Computed values

Y<sub>5</sub>Ge<sub>4</sub> (C2/m) by HSE06 → DOS near E<sub>F</sub> (about ±0.4 eV) 0.461 states/eV per atom
L12 AuCu<sub>3</sub> by mBEEF (remark: doubtful) → DOS near E<sub>F</sub> (about ±0.4 eV) 0.279 states/eV per atom
Y<sub>8</sub>As<sub>3</sub>PS<sub>4</sub> (R-3m), As<sub>S</sub><sup>0</sup> center (site 1 of 2), 32-atom cell by r2SCAN → DOS near E<sub>F</sub> (about ±0.4 eV) 0.293 states/eV per atom
Nb<sub>5</sub>C<sub>4</sub>N (R-3m), S<sub>N</sub> center, 1 in 4 by HSE06 → DOS near E<sub>F</sub> (about ±0.4 eV) 0.292 states/eV per atom